Ba2ZnB2S6 [C2/m, no. 12] | HSE06 | theoretical minimum direct energy gap 2.10 eV | theoretical energy gap including spin-orbit interaction 2.06 eV
BiPaS$_{3}$ [P2$_{1}$/m] | r²SCAN+rVV10 | enthalpy of formation -1.3 eV/atom
La$_{2}$PtAgZn [P2$_{1}$/m] | r²SCAN | partial DOS of La 5d states at E$_{F}$ per eV and La atom 1.14 | partial DOS of La 4f states at E$_{F}$ per eV and La atom 0.12 | partial DOS of Pt 5d states at E$_{F}$ per eV and Pt atom 0.12 | partial DOS of Ag 4d states at E$_{F}$ per eV and Ag atom 0.044 | partial DOS of Zn 3d states at E$_{F}$ per eV and Zn atom 0.007
Ca3Au4In2 [C2/m] | r²SCAN | ε$_{2}$^inter(0.5 eV) 54 | ε$_{2}$^inter(0.75 eV) 47 | ε$_{2}$^inter(1 eV) 37 | ε$_{2}$^inter(1.25 eV) 20 | ε$_{2}$^inter(1.5 eV) 15 | ε$_{2}$^inter(2 eV) 15
Sr$_{2}$Ni$_{4}$Ga$_{3}$Sn [P-4m2] | r²SCAN | plasma energy 4.14 eV | Fermi velocity v$_{F}$ (rms) 4.63 ×10⁵ m/s | resistivity–mean free path product (ρλ) 13.9 ×10⁻¹⁶ Ω m² | smallest intraband plasma frequency 2.92 eV | plasma frequency along the direction where it is highest 4.63 eV | resistivity–mean free path product along the best axis 11.1 ×10⁻¹⁶ Ω m²
Rb$_{3}$Mg$_{2}$PaO$_{6}$ [C2/m] | r²SCAN | b-axis hole mass m$_{h}$,b 1.4 m₀ | hole effective mass m$_{h}$* at 5° from the (100) normal 1.9 m₀ | hole effective mass at 5° from the c axis 5.1 m₀
Y$_{6}$SnP$_{3}$S$_{2}$ [C2/m] | r²SCAN | Fermi-level density of states g(E$_{F}$) in the presence of SOC 0.26 per eV per atom
Rb$_{3}$Ce$_{2}$ScSe$_{6}$ [C2/m] | r²SCAN+rVV10 | m$_{e}$* 1.10 m₀
Ba2PdO4 [I4/mmm] | r²SCAN | real part of the dielectric constant at a wavelength of 633 nm 1.5 | ε″(633 nm) 4.2
NbRhGa [P6$_{3}$/mmc] | r²SCAN | real part of the dielectric constant at a wavelength of 633 nm -2.1 | ε″(633 nm) 25
CaPtAl$_{3}$ [Pnma] | r²SCAN | absorption cross section per particle volume (C$_{abs}$/V) for a small sphere immersed in water, 400 to 700 nm 17 μm²/μm³ | absorption cross section per particle volume (C$_{abs}$/V) for a small sphere immersed in water, 700 to 1350 nm 5.6 μm²/μm³
Y$_{12}$Fe$_{6}$Ga [Im-3] | r²SCAN + spin-orbit coupling | spin magnetisation 0.22 T
MnPd5As [P4/mmm] | r²SCAN | μ$_{0M}$ 0.49 T | spin polarisation at the Fermi level 35 %
Li$_{4}$CuPu$_{3}$S$_{8}$ [R-3m] | r²SCAN | Fermi-level density of states g(E$_{F}$) in the presence of SOC 0.82 per eV per atom
MnSc2Se4 [C2/m] | r²SCAN | elastic shear modulus 31.5 GPa | elastic modulus 79.5 GPa | Poisson's ratio σ 0.26 | density ρ 4.74 g cm⁻³ | modulus of hydrostatic compression 55.7 GPa | universal anisotropy factor A$_{U}$ 0.34
RbAgAu$_{2}$S$_{2}$ [C2/m] | r²SCAN+rVV10 | K/G 2.25 | longitudinal sound velocity 2.17 km s⁻¹ | transverse wave speed c$_{T}$ 1.15 km s⁻¹ | average sound velocity 1.28 km s⁻¹ | Debye temp. 128 K | minimum lattice contribution to the thermal conductivity 0.28 W m⁻¹ K⁻¹